First-principles data

formula & system & functional & remark & avg. Cl-Mg ICOHP (added Cl bonded to 2 Mg, ≥1 of them over 0.6 Å above it) [eV] & average ICOBI-derived bond order between added Cl and its bonded Mg neighbors (2 in all, at least one more than 0.6 Å above it) \\
\hline
HCl-adsorbed MgO(100) (surface density 8.5 HCl nm⁻², no preadsorbed species) & 1.41 nm² supercell & r2SCAN+rVV10 & a rebuilt layer, which a real surface needn't reach; from a provisional projection & -1.38 & 0.17 \\